rev-vdW-DF2 gives the sublimation Zr2(NMe2)6I2(s) → Zr2(NMe2)6I2(g) (molecular crystal, space group P-1, 2 formula units per primitive cell) (remark: this method missed its lab check on differences between like compounds; this functional's sublimation energies depend on the pseudopotentials) a static sublimation energy (no vibrations) of 160.5 kJ/mol, a sublimation enthalpy at 298 K (estimated as the static energy minus 2RT) of 155.6 kJ/mol, an energy to separate the crystal into unrelaxed molecules of 175.6 kJ/mol and an energy change of a free molecule on relaxing from its shape in the crystal of -15.1 kJ/mol.

r2SCAN+rVV10//rev-vdW-DF2 gives solid C10H24Cl2GeN6 (SMILES CN(C)C(=[N][Ge]([Cl])([Cl])[N]=C(N(C)C)N(C)C)N(C)C) (crystalline molecular solid, P21/c symmetry, primitive-cell Z = 4) (remark: the same calculation in rev-vdW-DF2 missed its lab check on differences between like compounds) a static sublimation energy (no vibrations) of 143.5 kJ/mol and a sublimation enthalpy at 298 K (estimated as the static energy minus 2RT) of 138.6 kJ/mol.

r2SCAN-D4//rev-vdW-DF2 gives solid Hf(C8H8F3)2Cl2 (C8H8F3 has SMILES FC(F)(F)CC[c-]1cccc1) (molecular crystal, space group C2/c, 2 formula units per primitive cell, hypothetical packing copied from the Zr analogue) (remark: the same calculation in rev-vdW-DF2 missed its lab check on differences between like compounds) a static sublimation energy (no vibrations) of 142.2 kJ/mol, a sublimation enthalpy at 298 K (estimated as the static energy minus 2RT) of 137.2 kJ/mol and a D4 dispersion part of the static sublimation energy of 70.7 kJ/mol.

r2SCAN-D4//rev-vdW-DF2 gives solid Cr(hfac)3 (crystalline molecular solid, P21/c symmetry, primitive-cell Z = 4) (remark: the same calculation in rev-vdW-DF2 missed its lab check on differences between like compounds) a static sublimation energy (no vibrations) of 125.6 kJ/mol, a sublimation enthalpy at 298 K (estimated as the static energy minus 2RT) of 120.6 kJ/mol and a D4 dispersion part of the static sublimation energy of 78.5 kJ/mol.

PBE0-D4//rev-vdW-DF2 predicts that the sublimation Cu2(C10H21N2O)2(s) → Cu2(C10H21N2O)2(g) (C10H21N2O has SMILES CC(C)N=C([N-]C(C)C)OC(C)C) (molecular crystal, space group P21/c, 4 formula units per primitive cell, an ordered model of a disordered crystal) (remark: the same calculation in rev-vdW-DF2 missed its lab check on differences between like compounds) has a static sublimation energy (no vibrations) of 126.3 kJ/mol, a sublimation enthalpy at 298 K (estimated as the static energy minus 2RT) of 121.4 kJ/mol and a D4 dispersion part of the static sublimation energy of 152.4 kJ/mol.

rev-vdW-DF2 predicts that solid Ir(cod)(C5H6B) (C5H6B has SMILES B1C=CC=C[CH-]1) (molecular crystal, space group P21/c, 4 formula units per primitive cell, hypothetical packing copied from the Rh analogue, an ordered model of a disordered crystal) (remark: this method missed its lab check on differences between like compounds; this functional's sublimation energies depend on the pseudopotentials) has a static sublimation energy (no vibrations) of 100.0 kJ/mol, a sublimation enthalpy at 298 K (estimated as the static energy minus 2RT) of 95.1 kJ/mol, an energy to separate the crystal into unrelaxed molecules of 106.9 kJ/mol and an energy change of a free molecule on relaxing from its shape in the crystal of -6.9 kJ/mol.

rev-vdW-DF2 predicts that solid Ca(C9H10BN6)2 (C9H10BN6 has SMILES c1cnn([BH-](n2cccn2)n2cccn2)c1) (molecular crystal, space group P21/c, 4 formula units per primitive cell, hypothetical packing copied from the Sr analogue) (remark: this method missed its lab check on differences between like compounds; this functional's sublimation energies depend on the pseudopotentials) has a static sublimation energy (no vibrations) of 156.3 kJ/mol, a sublimation enthalpy at 298 K (estimated as the static energy minus 2RT) of 151.4 kJ/mol, an energy to separate the crystal into unrelaxed molecules of 166.7 kJ/mol and an energy change of a free molecule on relaxing from its shape in the crystal of -10.4 kJ/mol.

r2SCAN-D4//rev-vdW-DF2 gives solid In(C17H30N3)(Me)2 (C17H30N3 has SMILES C1CCC(N=C([N-]C2CCCCC2)N2CCCC2)CC1) (molecular crystal, space group Pbcn, 4 formula units per primitive cell, hypothetical packing copied from the Al analogue) (remark: the same calculation in rev-vdW-DF2 missed its lab check on differences between like compounds; the real compound may be bridged, and far less volatile) a static sublimation energy (no vibrations) of 131.6 kJ/mol, a sublimation enthalpy at 298 K (estimated as the static energy minus 2RT) of 126.6 kJ/mol and a D4 dispersion part of the static sublimation energy of 92.0 kJ/mol.

r2SCAN-D4//rev-vdW-DF2 predicts that solid Ga(Me)3 (crystalline molecular solid, C2/c symmetry, primitive-cell Z = 8) (remark: the same calculation in rev-vdW-DF2 missed its lab check on differences between like compounds) has a static sublimation energy (no vibrations) of 58.5 kJ/mol, a sublimation enthalpy at 298 K of 50.7 kJ/mol and a D4 dispersion part of the static sublimation energy of 27.5 kJ/mol.

r2SCAN+rVV10//rev-vdW-DF2 gives crystalline Pd(acac)2 (crystalline molecular solid, P21/c symmetry, primitive-cell Z = 2) (remark: the same calculation in rev-vdW-DF2 missed its lab check on differences between like compounds) a static sublimation energy (no vibrations) of 140.0 kJ/mol and a sublimation enthalpy at 298 K of 133.9 kJ/mol.

PBE0-D4//rev-vdW-DF2 gives the sublimation Al2(dmae)2(Me)4(s) → Al2(dmae)2(Me)4(g) (molecular crystal, space group Pccn, 4 formula units per primitive cell, hypothetical packing copied from the In analogue) (remark: the same calculation in rev-vdW-DF2 missed its lab check on differences between like compounds) a static sublimation energy (no vibrations) of 105.1 kJ/mol, a sublimation enthalpy at 298 K of 100.4 kJ/mol and a D4 dispersion part of the static sublimation energy of 107.7 kJ/mol.

r2SCAN-D4//rev-vdW-DF2 predicts that the sublimation 1/2 Fe2(C4H14NSi2)4(s) → FeC8H28N2Si4(g) (C4H14NSi2 has SMILES C[SiH](C)[N-][SiH](C)C) (molecular crystal, space group P-1, Z = 1 in the primitive cell) (remark: the same calculation in rev-vdW-DF2 missed its lab check on differences between like compounds; the crystal's bond lengths may be wrong, to judge by measurements) has a static sublimation energy (no vibrations) of 175.3 kJ/mol and a sublimation enthalpy at 298 K (estimated as the static energy minus 2RT) of 170.3 kJ/mol.